Calculated properties

Ga4Bi3Sb in #121 by r2SCAN+rVV10 → crystallographic density D_x 6.95 g cm⁻³, energy relative to competing phases 7 meV atom⁻¹, cohesive energy per atom 2.87 eV/atom, density of states at the Fermi level 0.02 per eV per atom
Tc9Ni in #11 by r2SCAN → crystallographic density D_x 11.31 g cm⁻³, energy relative to competing phases 9 meV atom⁻¹, density of states at the Fermi level 0.82 per eV per atom
Ni7Pd in #123 by r2SCAN → crystallographic density D_x 9.64 g cm⁻³, energy relative to competing phases 31 meV atom⁻¹, cohesive energy per atom 4.56 eV/atom, density of states at the Fermi level 1.21 per eV per atom
ZnSiO3 in P21 by r2SCAN → crystallographic density D_x 3.59 g cm⁻³, energy relative to competing phases 32 meV atom⁻¹, cohesive energy per atom 5.36 eV/atom; vs measured: ZnSiO3 (ilmenite, R-3): density 5.253 g/cm³ (X-ray density, powder X-ray diffraction)
Mg3Zr9C2N10 in #65 by r2SCAN → crystallographic density D_x 6.16 g cm⁻³, energy relative to competing phases 0 meV atom⁻¹, cohesive energy per atom 6.64 eV/atom, density of states at the Fermi level 0.14 per eV per atom
Ca6CuSn2N in #225 by r2SCAN → crystallographic density D_x 3.48 g cm⁻³, energy relative to competing phases 133 meV atom⁻¹, cohesive energy per atom 3.43 eV/atom
ScHf3 in #194 by r2SCAN → crystallographic density D_x 10.65 g cm⁻³, energy relative to competing phases 11 meV atom⁻¹, cohesive energy per atom 5.77 eV/atom, density of states at the Fermi level 0.62 per eV per atom
LiCaCuSiS4 in #144 by r2SCAN → crystallographic density D_x 2.78 g cm⁻³, energy relative to competing phases 31 meV atom⁻¹, cohesive energy per atom 4.25 eV/atom
CdTe2 in #205 by r2SCAN → crystallographic density D_x 6.48 g cm⁻³, energy relative to competing phases 65 meV atom⁻¹, cohesive energy per atom 2.18 eV/atom
Pt3Ge2Sb in #63 by r2SCAN+rVV10 → crystallographic density D_x 12.96 g cm⁻³, cohesive energy per atom 5.26 eV/atom, density of states at the Fermi level 0.405 per eV per atom
Zn2SnGeP4 in #82 by r2SCAN+rVV10 → crystallographic density D_x 4.40 g cm⁻³, energy relative to competing phases 7 meV atom⁻¹, cohesive energy per atom 3.40 eV/atom
Sc6RuN4 in I4/mmm by r2SCAN → crystallographic density D_x 4.82 g cm⁻³, energy relative to competing phases -2 meV atom⁻¹, cohesive energy per atom 6.24 eV/atom, density of states at the Fermi level 0.30 per eV per atom
HgInSbTe in #156 by r2SCAN → crystallographic density D_x 6.61 g cm⁻³, energy relative to competing phases 14 meV atom⁻¹, cohesive energy per atom 2.15 eV/atom
LiBaSn in #194 by r2SCAN → crystallographic density D_x 4.36 g cm⁻³, cohesive energy per atom 2.84 eV/atom, density of states at the Fermi level 0.547 per eV per atom
antimony nitride (SbN) in #62 by r2SCAN+D4 → crystallographic density D_x 5.89 g cm⁻³
IrVO4 in #12 by r2SCAN+U → crystallographic density D_x 6.88 g cm⁻³, energy relative to competing phases 86 meV atom⁻¹